Computed values

Compound & Symmetry & Case & Method & Remark & Result & lab value \\
\hline
Sc$_{2}$IrLi & Fm-3m & - & DFT (LDA) & - & frequency of the lowest Γ-point optical mode (negative values denote imaginary frequencies) 150.8 cm^-1 & - \\
AlCu & P-6m2 & +2.4% biaxial strain in the (0001) plane, other dimensions held & PBEsol+D3(BJ)-ATM & - & frequency of the lowest Γ-point optical mode (negative values denote imaginary frequencies) 180.0 cm^-1 & - \\
PbMnCa & P4/nmm & - & PET-OMat-S (machine-learned potential) & not the ground state & frequency of the lowest Γ-point optical mode (negative values denote imaginary frequencies) 56.07 cm^-1 & - \\
ScCu2InO4 & P2/m & - & MACE-MPA-0 (machine-learned potential) & - & frequency of the lowest Γ-point optical mode (negative values denote imaginary frequencies) 69.01 cm^-1 & - \\
Sn$_{2}$Si$_{3}$CGe$_{4}$ & R3m & - & GFN1-xTB (tight binding) & - & frequency of the lowest Γ-point optical mode (negative values denote imaginary frequencies) -166.0 cm^-1 & - \\
ZnSc2S2Se2 & Cmm2 & - & SevenNet-0+D3(BJ) (machine-learned potential) & - & frequency of the lowest Γ-point optical mode (negative values denote imaginary frequencies) 68.66 cm^-1 & - \\
ordered W$_{0.5}$Mo$_{0.5}$Se$_{2}$ & P-6m2 & -0.8% biaxial strain in the (0001) plane & GFN1-xTB (tight binding) & doubtful: it relaxed to a cell whose proportions differ from the given one's by over 8% & frequency of the lowest Γ-point optical mode (negative values denote imaginary frequencies) 21.45 cm^-1 & - \\
CaSrCs$_{5}$P$_{3}$ & I-4m2 & - & PET-OMat-S+D3(BJ) (machine-learned potential) & - & frequency of the lowest Γ-point optical mode (negative values denote imaginary frequencies) 35.13 cm^-1 & - \\
InY$_{4}$N$_{5}$ & R-3m & - & MACE-MPA-0 (machine-learned potential) & - & frequency of the lowest Γ-point optical mode (negative values denote imaginary frequencies) 67.61 cm^-1 & - \\
InCoAgPd & P3m1 & - & PET-OMat-S (machine-learned potential) & - & frequency of the lowest Γ-point optical mode (negative values denote imaginary frequencies) 65.74 cm^-1 & - \\
A15 AuTi$_{3}$ & - & -0.8% biaxial strain in the (001) plane & DFT (PBEsol) & - & frequency of the lowest Γ-point optical mode (negative values denote imaginary frequencies) 107.3 cm^-1 & - \\
Cd$_{3}$Na$_{2}$Te$_{4}$ & P-43m & at 0.5 GPa & DFT (PBEsol) & - & frequency of the lowest Γ-point optical mode (negative values denote imaginary frequencies) 36.00 cm^-1 & - \\
ordered In$_{0.5}$Ga$_{0.5}$S & R3m & +2% biaxial strain in the (0001) plane, other dimensions held & MACE-MPA-0+D3(BJ) (machine-learned potential) & - & frequency of the lowest Γ-point optical mode (negative values denote imaginary frequencies) 65.72 cm^-1 & - \\
In3Ga2BN6 & P3m1 & - & GFN1-xTB (tight binding) & - & frequency of the lowest Γ-point optical mode (negative values denote imaginary frequencies) -256.9 cm^-1 & - \\
ordered GaP$_{0.25}$As$_{0.25}$Sb$_{0.5}$ & I-4 & - & DFT (LDA) & - & frequency of the lowest Γ-point optical mode (negative values denote imaginary frequencies) 65.30 cm^-1 & - \\
otavite (CdCO$_{3}$) & R-3c & - & PBEsol+D3(BJ)-ATM & - & frequency of the lowest Γ-point optical mode (negative values denote imaginary frequencies) 86.12 cm^-1; average ε$_{∞}$ 3.424; directionally averaged long-wavelength refractive index 1.851; birefringence n$_{∥}$ − n$_{⊥}$ relative to the optic axis -0.255 & refractive index 1.851 (otavite, calcite type, at 589 nm, in the basal plane) \\
L12 Ni$_{3}$Si & - & +1% biaxial strain in the (001) plane & AM05 & - & frequency of the lowest Γ-point optical mode (negative values denote imaginary frequencies) 200.9 cm^-1 & - \\
SnSi2Ge3 & I-4m2 & +1.5% biaxial strain in the (001) plane & DFT (r2SCAN) & - & frequency of the lowest Γ-point optical mode (negative values denote imaginary frequencies) 68.18 cm^-1 & - \\
tetragonal SrTiO3 & I4/mcm & -1.5% biaxial strain in the (001) plane & rigid-ion Morse (force field) & doubtful: this method may have relaxed the cell to another structure than the given one & frequency of the lowest Γ-point optical mode (negative values denote imaginary frequencies) 172.6 cm^-1 & - \\
2H-GaAgO$_{2}$ & P6$_{3}$/mmc & -3.6% biaxial strain in the (0001) plane & PET-MAD-S 1.6+D3(BJ) (machine-learned potential) & - & frequency of the lowest Γ-point optical mode (negative values denote imaginary frequencies) 30.13 cm^-1 & - \\
KBiNb2O6 & P4/mmm & - & SevenNet-l3i5 (machine-learned potential) & - & frequency of the lowest Γ-point optical mode (negative values denote imaginary frequencies) -93.94 cm^-1 & - \\
LaYO3 & R3c & - & DFT (PBEsol) & - & frequency of the lowest Γ-point optical mode (negative values denote imaginary frequencies) 122.1 cm^-1 & - \\
Ni3Ag3Sn2 & Pmm2 & - & PET-OMat-S (machine-learned potential) & - & frequency of the lowest Γ-point optical mode (negative values denote imaginary frequencies) 42.34 cm^-1 & - \\
Ga$_{2}$SiTe & P3m1 & -1% biaxial strain in the (0001) plane & PET-OMat-S+D3(BJ) (machine-learned potential) & - & frequency of the lowest Γ-point optical mode (negative values denote imaginary frequencies) 45.53 cm^-1 & - \\
InCuSe$_{2}$ & P-4m2 & -2% biaxial strain in the (001) plane & DFT (PBEsol) & - & frequency of the lowest Γ-point optical mode (negative values denote imaginary frequencies) 50.99 cm^-1 & - \\
ordered ZnHf$_{0.5}$Zr$_{0.5}$O$_{3}$ & P4/mmm & - & MACE-MPA-0 (machine-learned potential) & - & frequency of the lowest Γ-point optical mode (negative values denote imaginary frequencies) -210.9 cm^-1 & - \\
Ca2TiSiO6 & P4/mmm & - & MACE-MPA-0 (machine-learned potential) & - & frequency of the lowest Γ-point optical mode (negative values denote imaginary frequencies) -157.1 cm^-1 & - \\
PtS$_{2}$ & P-3m1 & +1.6% biaxial strain in the (0001) plane & r²SCAN+D3(BJ)-ATM & doubtful: it relaxed to a cell whose proportions differ from the given one's by over 8% & frequency of the lowest Γ-point optical mode (negative values denote imaginary frequencies) 298.0 cm^-1 & - \\
wurtzite GaN & P6$_{3}$mc & -1% biaxial strain in the (0001) plane & GFN1-xTB (tight binding) & - & frequency of the lowest Γ-point optical mode (negative values denote imaginary frequencies) 97.66 cm^-1 & - \\
ZrSSe & P-3m1 & - & optB88-vdW & - & frequency of the lowest Γ-point optical mode (negative values denote imaginary frequencies) 25.30 cm^-1 & - \\
Sc$_{2}$PBr$_{3}$ & P4/mmm & - & MACE-MPA-0 (machine-learned potential) & - & frequency of the lowest Γ-point optical mode (negative values denote imaginary frequencies) 34.12 cm^-1 & - \\
CdF$_{2}$ & - & two-dimensional structure & PET-OMat-S (machine-learned potential) & - & frequency of the lowest Γ-point optical mode (negative values denote imaginary frequencies) 234.0 cm^-1 & - \\